Computed values

Within r²SCAN+rVV10, S-adsorbed Rh(100) (θ = 10.5 S/nm², initially adsorbate-free surface) (1.15 nm² surface cell) (remark: a rebuilt layer, which a real surface needn't reach; its electronic state is in doubt; r2SCAN+rVV10's magnetism here may be an artefact) is found to have a Bader charge before modification (mean), lifted surface Rh bonded to 4 added S of -0.04 e, a mean Bader charge on the modified surface, lifted Rh bonded to 4 added S of 0.37 e, a mean Rh–Rh back-bond length before modification (intact bonds, lifted surface Rh bonded to 4 added S) of 2.678 Å and a mean interatomic distance r(Rh–Rh) in the intact back bonds once the surface is modified, for a lifted surface Rh with 4 added S attached of 2.899 Å. initially bare 4H-SiC(11-20), after adsorbing 0.9 HBr per nm² (1.07 nm² cell) was studied in r²SCAN+rVV10, where its average Bader charge, before surface modification, on surface Si atoms that receive 1 added Br equals 2.76 e, its mean atoms-in-molecules (AIM) Bader charge after the modification for surface Si having 1 added Br in its coordination shell equals 2.88 e, its mean d(Si–C) of intact back bonds, pre-modification, surface Si receiving 1 added Br equals 1.796 Å and its mean bond distance from surface Si carrying 1 added Br to its back-bonded C neighbours, intact bonds, after modification equals 1.865 Å. Within r²SCAN+rVV10, GaN(10-10) with one OH on each top Ga and one H on each top N, after 2.0 OH per nm² are replaced by Cl (0.99 nm² surface cell) is found to have an average Bader charge, before surface modification, on surface Ga atoms that receive 1 added Cl of 1.75 e, a mean atoms-in-molecules (AIM) Bader charge after the modification for surface Ga having 1 added Cl in its coordination shell of 1.67 e, a mean d(Ga–N) of intact back bonds, pre-modification, surface Ga receiving 1 added Cl of 1.946 Å and a mean bond distance from surface Ga carrying 1 added Cl to its back-bonded N neighbours, intact bonds, after modification of 1.941 Å. the initially clean β-Si<sub>3</sub>N<sub>4</sub>(10-10) surface after adsorption of 1.5 HBr molecules per nm² (1.32 nm² surface cell) was studied in r²SCAN+rVV10 (remark: a rebuilt layer, which a real surface needn't reach), where its average Bader charge, before surface modification, on surface N atoms that receive 1 added H equals -2.28 e, its mean atoms-in-molecules (AIM) Bader charge after the modification for surface N having 1 added H in its coordination shell equals -2.04 e, its mean d(N–Si) of intact back bonds, pre-modification, surface N receiving 1 added H equals 1.614 Å and its mean bond distance from surface N carrying 1 added H to its back-bonded Si neighbours, intact bonds, after modification equals 1.690 Å. Within r²SCAN+rVV10, a rearranged m-ZrO<sub>2</sub>(001) slab with HBr adsorbed on the bare surface at an areal density of 2.8 nm⁻² (1.07 nm² surface cell) (remark: a rebuilt layer, which a real surface needn't reach) is found to have an average Bader charge, before surface modification, on surface Zr atoms that receive 1 added Br of 2.61 e, a mean atoms-in-molecules (AIM) Bader charge after the modification for surface Zr having 1 added Br in its coordination shell of 2.61 e, a mean d(Zr–O) of intact back bonds, pre-modification, surface Zr receiving 1 added Br of 2.102 Å and a mean bond distance from surface Zr carrying 1 added Br to its back-bonded O neighbours, intact bonds, after modification of 2.130 Å. Within r²SCAN+rVV10, a rutile-type SnO<sub>2</sub>(110) slab with 3.1 HBr per nm² adsorbed on its originally bare surface (1.29 nm² surface cell) (remark: sensitive to the slab's thickness) is found to have an average Bader charge, before surface modification, on surface Sn atoms that receive 1 added Br of 2.53 e, a mean atoms-in-molecules (AIM) Bader charge after the modification for surface Sn having 1 added Br in its coordination shell of 2.47 e, a mean d(Sn–O) of intact back bonds, pre-modification, surface Sn receiving 1 added Br of 2.035 Å and a mean bond distance from surface Sn carrying 1 added Br to its back-bonded O neighbours, intact bonds, after modification of 2.081 Å. (1-102)-oriented α-Al<sub>2</sub>O<sub>3</sub> with 1.6 HF/nm² adsorbed on a previously adsorbate-free surface (1.22 nm² surface cell) was studied in r²SCAN+rVV10, where its average Bader charge, before surface modification, on surface Al atoms that receive 1 added F equals 2.58 e, its mean atoms-in-molecules (AIM) Bader charge after the modification for surface Al having 1 added F in its coordination shell equals 2.61 e, its mean d(Al–O) of intact back bonds, pre-modification, surface Al receiving 1 added F equals 1.869 Å and its mean bond distance from surface Al carrying 1 added F to its back-bonded O neighbours, intact bonds, after modification equals 1.983 Å. initially adsorbate-free hexagonal La<sub>2</sub>O<sub>3</sub>(0001) bearing 3.3 adsorbed HBr per nm² (1.20 nm² surface cell) was studied in r²SCAN+rVV10 (remark: a rebuilt layer, which a real surface needn't reach), where its average Bader charge, before surface modification, on surface La atoms that receive 1 added Br equals 2.09 e, its mean atoms-in-molecules (AIM) Bader charge after the modification for surface La having 1 added Br in its coordination shell equals 2.10 e, its mean d(La–O) of intact back bonds, pre-modification, surface La receiving 1 added Br equals 2.545 Å and its mean bond distance from surface La carrying 1 added Br to its back-bonded O neighbours, intact bonds, after modification equals 2.483 Å. F-adsorbed Nb(110) (θ = 9.8 F/nm², initially adsorbate-free surface) (0.92 nm² surface cell) was studied in r²SCAN+rVV10, where its average Bader charge, before surface modification, on surface Nb atoms that receive 2 added F equals -0.10 e, its mean atoms-in-molecules (AIM) Bader charge after the modification for surface Nb having 2 added F in its coordination shell equals 0.43 e, its mean Nb–Nb back-bond length before modification, for back bonds that stay intact, surface Nb bonded to 2 of the added F equals 2.827 Å and its d<sub>bb</sub>(Nb–Nb), mean over intact back bonds, after modification, surface Nb bonded to 2 added F equals 2.844 Å. initially bare monoclinic WO3(001), after replacing 5.5 O per nm² by 2 Br each (1.08 nm² cell) was studied in r²SCAN+rVV10 (remark: a rebuilt layer, which a real surface needn't reach), where its Bader charge before modification (mean), lifted surface W bonded to 2 added Br equals 3.12 e, its mean Bader charge on the modified surface, lifted W bonded to 2 added Br equals 2.79 e, its average pre-modification W–O bond distance over the unbroken backbonds of lifted surface W coordinated to 2 added Br equals 1.932 Å and its average post-modification W–O bond distance over the unbroken backbonds of lifted surface W coordinated to 2 added Br equals 1.931 Å. GaAs(110) slab, initially bare, with H surface coverage of 13.3 atoms per square nanometre (1.35 nm² surface cell) was studied in r²SCAN+rVV10 (remark: a rebuilt layer, which a real surface needn't reach), where its Bader charge before modification (mean), lifted surface As bonded to 3 added H equals -0.63 e, its mean Bader charge on the modified surface, lifted As bonded to 3 added H equals 0.75 e, its average pre-modification As–Ga bond distance over the unbroken backbonds of lifted surface As coordinated to 3 added H equals 2.417 Å and its average post-modification As–Ga bond distance over the unbroken backbonds of lifted surface As coordinated to 3 added H equals 2.571 Å. initially bare rutile GeO2(110), after adsorbing 8.4 HCl per nm² (1.07 nm² cell) was studied in r²SCAN+rVV10 (remark: sensitive to the slab's thickness), where its average Bader charge, before surface modification, on surface O atoms that receive 1 added H equals -1.23 e, its mean atoms-in-molecules (AIM) Bader charge after the modification for surface O having 1 added H in its coordination shell equals -1.27 e, its mean d(O–Ge) of intact back bonds, pre-modification, surface O receiving 1 added H equals 1.787 Å and its mean bond distance from surface O carrying 1 added H to its back-bonded Ge neighbours, intact bonds, after modification equals 1.891 Å. Within r²SCAN+rVV10, initially bare NiSi(010), in the setting Pnma, whose b is the shortest axis, after adsorbing 10.6 O per nm² (1.13 nm² cell) (remark: a rebuilt layer, which a real surface needn't reach; the starting surface has a lower form) is found to have a Bader charge before modification (mean), lifted surface Si bonded to 1 added O of 0.79 e, a mean Bader charge on the modified surface, lifted Si bonded to 1 added O of 1.26 e, an average pre-modification Si–Ni bond distance over the unbroken backbonds of lifted surface Si coordinated to 1 added O of 2.248 Å and an average post-modification Si–Ni bond distance over the unbroken backbonds of lifted surface Si coordinated to 1 added O of 2.355 Å. Within r²SCAN+rVV10, In<sub>0.5</sub>Ga<sub>0.5</sub>As(110) slab, initially bare, with Cl surface coverage of 4.1 atoms per square nanometre (1.46 nm² surface cell) (remark: a rebuilt layer, which a real surface needn't reach; the alloy is an ordered stand-in) is found to have a Bader charge before modification (mean), lifted surface In bonded to 2 added Cl of 0.74 e, a mean Bader charge on the modified surface, lifted In bonded to 2 added Cl of 1.18 e, an average pre-modification In–As bond distance over the unbroken backbonds of lifted surface In coordinated to 2 added Cl of 2.603 Å and an average post-modification In–As bond distance over the unbroken backbonds of lifted surface In coordinated to 2 added Cl of 2.693 Å. Within r²SCAN+rVV10, a rearranged form of amorphous SiO2 with OH, after adsorbing 5.5 HF per nm² (1.45 nm² cell) (remark: a rebuilt layer, which a real surface needn't reach; one patch of a glass that a learned potential made) is found to have a Bader charge before modification (mean), lifted surface O bonded to 3 added H of -1.68 e and a mean Bader charge on the modified surface, lifted O bonded to 3 added H of -1.25 e. initially bare tetragonal SrTiO3(001), TiO2-ended, after replacing 5.0 O per nm² by 2 F each (1.21 nm² cell) was studied in r²SCAN+rVV10 (remark: a rebuilt layer, which a real surface needn't reach; the slab may be too thin), where its Bader charge before modification (mean), lifted surface Sr bonded to 8 added F equals 1.62 e and its mean Bader charge on the modified surface, lifted Sr bonded to 8 added F equals 1.75 e. Within r²SCAN+rVV10, initially bare NbN(100) with 7.7 N per 100 Å² replaced by O (0.78 nm² surface cell) (remark: a rebuilt layer, which a real surface needn't reach) is found to have an average Bader charge, before surface modification, on surface Nb atoms that receive 1 added O of 1.68 e, a mean atoms-in-molecules (AIM) Bader charge after the modification for surface Nb having 1 added O in its coordination shell of 1.51 e, a mean d(Nb–N) of intact back bonds, pre-modification, surface Nb receiving 1 added O of 2.218 Å and a mean bond distance from surface Nb carrying 1 added O to its back-bonded N neighbours, intact bonds, after modification of 2.210 Å. originally adsorbate-free Si(100) with buckled dimer rows in p(2×2) order, with 6.8 I nm⁻² added by adsorption (1.18 nm² surface cell) was studied in r²SCAN+rVV10, where its average Bader charge, before surface modification, on surface Si atoms that receive 1 added I equals -0.01 e, its mean atoms-in-molecules (AIM) Bader charge after the modification for surface Si having 1 added I in its coordination shell equals 0.46 e, its mean Si–Si back-bond length before modification, for back bonds that stay intact, surface Si bonded to 1 of the added I equals 2.352 Å and its d<sub>bb</sub>(Si–Si), mean over intact back bonds, after modification, surface Si bonded to 1 added I equals 2.372 Å. Within r²SCAN+rVV10, TiSi<sub>2</sub>(C54)(001), rearranged from the bare surface, at 11.5 adsorbed S per nm² (1.57 nm² surface cell) (remark: a rebuilt layer, which a real surface needn't reach) is found to have an average Bader charge, before surface modification, on surface Si atoms that receive 1 added S of -0.66 e, a mean atoms-in-molecules (AIM) Bader charge after the modification for surface Si having 1 added S in its coordination shell of 0.09 e, a mean length of the intact back bonds to Si, Ti before the modification (surface Si bonded to 1 S of the added atoms) of 2.578 Å and a mean length of the intact back bonds to Si, Ti after the modification (surface Si bonded to 1 S of the added atoms) of 2.621 Å. Within r²SCAN+rVV10, diamond(100)-(2×1), with one H on each dimer atom, after replacing 7.9 H per nm² by Br (1.01 nm² cell) is found to have an average Bader charge, before surface modification, on surface C atoms that receive 1 added Br of 0.01 e, a mean atoms-in-molecules (AIM) Bader charge after the modification for surface C having 1 added Br in its coordination shell of -0.02 e, a mean C–C back-bond length before modification, for back bonds that stay intact, surface C bonded to 1 of the added Br of 1.566 Å and a d<sub>bb</sub>(C–C), mean over intact back bonds, after modification, surface C bonded to 1 added Br of 1.565 Å. originally adsorbate-free Ge(100) with buckled dimer rows in p(2×2) order, with 9.4 Cl nm⁻² added by adsorption (1.28 nm² surface cell) was studied in r²SCAN+rVV10 (remark: a rebuilt layer, which a real surface needn't reach), where its average Bader charge, before surface modification, on surface Ge atoms that receive 1 added Cl equals 0.01 e, its mean atoms-in-molecules (AIM) Bader charge after the modification for surface Ge having 1 added Cl in its coordination shell equals 0.53 e, its mean Ge–Ge back-bond length before modification, for back bonds that stay intact, surface Ge bonded to 1 of the added Cl equals 2.480 Å and its d<sub>bb</sub>(Ge–Ge), mean over intact back bonds, after modification, surface Ge bonded to 1 added Cl equals 2.479 Å.